When the aqueous equilibrium [ZnBr(H2O)5]⁺ + Br⁻ ⇌ [ZnBr2(H2O)2] + 3 H2O is calculated with PBE0-D3(BJ)/SMD//B3LYP-D4 with no outer waters (remark: the same calculation in ωB97M-V/SMD missed its lab check; the method's mean absolute error on like measurements is 10.0 log units), the base-10 logarithm of the binding constant K at 25 °C is 11.0.

We ran r2SCAN with HSE06 band edges on Hf-site W in hafnium zirconium oxide (HfZrO₄) (#65) (in the growth that favours it most, with chemical potentials relative to the elements of 0 eV for W and -5.11 eV for Hf) (remark: the host itself is unstable; the chemical potentials are unsure; not checked against measurements) and found that its formation energy in the -2 charge state with the Fermi level at the valence band maximum is 9.87 eV and its formation energy in the -3 charge state with the Fermi level at the valence band maximum is 14.96 eV.

When the etch step *GaF + *N + HF(g) + HF(g) → *GaF-F + *N-H + HF(g), where F is shared with Ga (HF splitting its H-F bond over GaF and N, with a second HF as the proton's relay) on GaN(0001) with F:Ga(top) = 3:4 (at a site where one N atom starts bonded to Ga at 1.95, Ga at 1.97, Ga at 1.98, Ga at 1.99 Å, 1.05 nm² cell) is calculated with r2SCAN+rVV10 (remark: not checked against measurements; other bonds change too; the polar slab has an unscreened field), the reaction energy from the separated reactants to the separated products is -0.96 eV.

When B2H6 adsorbed on fluorinated bixbyite Y2O3(111), with 3.1 bridging F per nm² (coverage 0.52 per nm², intact) is calculated with HSE06-D3//r2SCAN+rVV10 (remark: not checked against measurements; at best metastable, as a reacted form is lower in r2SCAN+rVV10), the adsorption energy E_ads (negative = exothermic) is -0.61 eV.

We ran ωB97M-V//r2SCAN+rVV10 on adsorbed Cl₂ on a bare β-Si₃N₄ (0001) surface (coverage 0.67 per nm², intact) (remark: not checked against measurements; the surface is metastable, as it has a lower form; at best metastable, as a reacted form is lower in r2SCAN+rVV10) and found that its adsorption energy E_ads (negative = exothermic) is -0.82 eV.

We ran DFT-HSE06 on a Si dangling bond (backed by three Si, a centre of the Pb family) with added H near the interface of SiO₂/Si(001) (1.0 Å into the Si from interface 1) (remark: one site in one model; a lower structure may be missing; this method missed its lab check) and found that its energy released on trapping interstitial hydrogen from 7.1 Å inside the silicon (positive if bound, Fermi energy at the silicon valence band top) is 2.09 eV, its binding energy E_b vs. H_i located 7.1 Å into the Si (E_F at mid-gap of Si, positive = bound) is 2.65 eV and its binding energy relative to interstitial H at a depth of 7.1 Å in the Si (positive if bound) with the Fermi level at the Si conduction band minimum is 2.20 eV.

We ran harmonic transition-state theory on r2SCAN+rVV10//rev-vdW-DF2 on the dissociation of SiHCl₃* into SiHCl₂* and Cl* on the Si-terminated C54 TiSi₂(111) surface precovered with 13.2 F atoms/nm² (1.36 nm² cell) (remark: the same calculation in rev-vdW-DF2 missed its lab check on clean surfaces' barriers; the surface itself rearranges; the layer rearranges into a lower form than its reference; counts from the reactant's rearranged layer; the search may have missed a lower arrangement of the layer; may include a further rebuilding of the surface; the layer is metastable; may be too fast, as any rise to the separated fragments isn't counted; further bonds break past the saddle) and found that its log10 of the forward rate constant in s⁻¹ at 200 °C is -17.2, its log10 of the forward rate constant in s⁻¹ at 300 °C is -12.1 and its log10 of the forward rate constant in s⁻¹ at 400 °C is -8.5.

We ran r2SCAN+rVV10//rev-vdW-DF2 on the reaction ScCp3* → Sc(cyclo[CCHCHCHCH])Cp2* + H* on Al/Sc-terminated Al3Sc(111) precovered with 2.5 CH3CH(CH2)CH3 per nm² (2.03 nm² cell) (remark: the same calculation in rev-vdW-DF2 missed its lab check on clean surfaces' barriers) and found that its activation barrier relative to the adsorbed reactant is 0.52 eV and its E_TS(covered) − E_TS(clean), both relative to the gas phase is -0.60 eV.

When C diffusion along the Σ13 (320)[001] symmetric tilt grain boundary in fcc Cu is calculated with DFT-r2SCAN (remark: this method missed its lab check), the interstitial C migration energy along [001] is 0.75 eV and the interstitial C migration energy along [23̄0] is 1.23 eV.

We ran DFT-r2SCAN on wurtzite GaN with 8.33% Zn and 8.33% Zr on the cation sublattice ((0001) film at +2% biaxial strain, one quasi-random Ga40Zn4Zr4N48 cell) (remark: not checked against measurements) and found that its static k value perpendicular to the c-axis at fixed strain is 11.14 and its ε_∥(0) for E ∥ c at fixed strain is 13.85.

When S in an interstitial position in rhombohedral LaAlO₃ (#167) (in the lowest form on its migration path) is calculated with DFT-PBEsol (remark: rough, as the host's stress is far from linear; a rival form or path lies close; not checked against measurements), the lowest principal elastic dipole moment at charge +2 and E_F = E_v (positive sign: defect expands the lattice) is 17.7 eV, the P_2 (principal elastic dipole components ordered P_1 ≤ P_2 ≤ P_3, positive = expansive), q = +2, E_F = E_VBM is 22.8 eV and the P_1 in the +2 charge state for E_F = E_v (elastic dipole principal values ordered P_1 ≥ P_2 ≥ P_3, positive for dilatation of the crystal) is 36.8 eV.

When the reaction SiH3(NiPr2) → SiH3* + NiPr2* (dissociative adsorption) on bare Si(100)-p(2×2) with asymmetric dimers (1.18 nm² cell) is calculated with transition-state theory on HSE06-D3(BJ)//r2SCAN+rVV10 (remark: r2SCAN+rVV10 missed its lab check on barriers; the path was followed in a higher electronic state), the log10 of the rate constant (s⁻¹) for reaction from the adsorbed state at 100 °C is 7.5, the log10 of the rate constant (s⁻¹) for reaction from the adsorbed state at 200 °C is 8.5, the log10 of the rate constant (s⁻¹) for reaction from the adsorbed state at 300 °C is 9.2 and the log10 of the rate constant (s⁻¹) for reaction from the adsorbed state at 400 °C is 9.7.